Simulation summary

Compound & Space group & Case & Method & Remark & Result \\
\hline
0.25 ML O(hcp)/Ru(0001)-(2×2) & - & N atom (in H3N2; bonded to 2 H and N, and to Ru of the surface) of the adsorbed product of the step N2H4 → NHNH2* + H* (N2H4 dissociates at a bond to H), areal coverage of 0.99 per square nanometer & RPBE ΔSCF on r2SCAN+rVV10 geometries & the product may have lower forms & N 1s XPS peak position on a Fermi-referenced binding-energy scale calibrated with one measured line 400.61 eV \\
wurtzite GaN with Zn on 8.33% of the cation sites and Zr on 8.33% of the cation sites & - & (0001) film at 0% biaxial strain, one quasi-random Ga40Zn4Zr4N48 cell & r2SCAN & not checked against measurements & open-circuit longitudinal sound velocity along the c axis 7.54 km/s \\
perovskite SrTiO3 with 1 Bi for Sr and 1 Li for Sr in 4 formula units & - & lowest arrangement found, stress-free, space group Pm, pseudocubic axes a ≤ b ≤ c & r2SCAN+rVV10 & not checked against measurements; the cell is polar, so this may be a frozen ferroelectric's response; omits the quantum motion that keeps real SrTiO3 non-polar; includes local shifts around the defects & formal-charge ionic polarization 47.0 μC cm⁻² \\
the reaction Cu(acac)2* → Cu(acac)* + acac* on Al-terminated θ-CuAl2(001) precovered with 3.8 CH3 per nm² & - & 1.83 nm² cell, acac: acetylacetonate & rev-vdW-DF2 & this method missed its lab check on clean surfaces' barriers; the surface itself rearranges; it may split as it lands; the barrier may be far too high, as the path may not begin at the reactant's lowest pose; the layer rearranges into a higher form than its reference, and a lower one may exist; the search may have missed a lower arrangement of the layer; an earlier saddle may be higher & activation energy from the adsorbed reactant 0.49 eV \\
low-density amorphous structure of InGaZnO$_{4}$ at 4.75 grams per cubic centimetre & - & O atom (bonded to 2 In and 2 Ga; 3.10 Å from the defect) at an O vacancy holding one H (charge -1; as H on metal; the missing O was bonded to 3 In; nearest metals In at 1.6 Å, In at 1.9 Å, In at 2.1 Å, Zn at 3.0 Å and Zn at 3.3 Å) & r2SCAN & not checked against measurements; a learned potential made the glass; it may ionize in a larger cell; metals trap two of the electrons, and in HSE06 such forms are almost never as stable as charge +1; without the cell's charged background, about 0.2 eV higher per unit of positive charge; with the core hole its sign may differ & initial-state O 1s core-level shift (CLS) from the mean O binding energy in the defect-free film -0.23 eV; defect-induced initial-state shift in the O 1s binding energy of the same atom 0.14 eV \\
clean monoclinic HfO$_{2}$(001) & - & ordered monolayer of the phosphonic acid C12H11O3P (R-PO(OH)2 → RPO3H* + H*, R = biphenyl-4-yl, H* on a surface anion), coverage 3.79 molecules nm⁻², 2 per surface cell & BEEF-vdW on rev-vdW-DF2 geometries & this kind of calculation missed its lab check; such changes were mostly too negative; includes a rearrangement of the surface & work function change upon coating (vacuum level shift, no band bending) -1.82 eV \\
methylated amorphous SiO2 (a model of SiOCH), with 2.8 Si-CH3 and 1.4 OH per nm² & - & inhibitor layer of 1,3-diisopropylimidazol-2-ylidene (bound by IiPr + H* → C9H17N2*), 1.45 nm² cell & HSE06-D3(BJ)//r2SCAN+rVV10 & r2SCAN+rVV10 missed its lab check on layers' densities and losses; one more molecule would fit; one patch of a glass that a learned potential made; the slab may have a lower form & θ$_{sat}$, until sites run out or further molecules gain over 0.5 eV less than the first 0.7 molecules per nm² \\
AlPt & No. 198 & randomly distributed Al_Pt substitutional defects, 6.2 defects per 100 lattice sites, i.e. 12% of the Pt sublattice, static lattice, directionally averaged & LDA + Kubo-Greenwood on PBEsol geometries & not checked against measurements; the host has few or slow carriers, so it may be off severalfold & residual resistivity ρ$_{0}$ 122 μΩ·cm; ρ$_{res}$/c (c = defect concentration) 20 μΩ cm per % of sites \\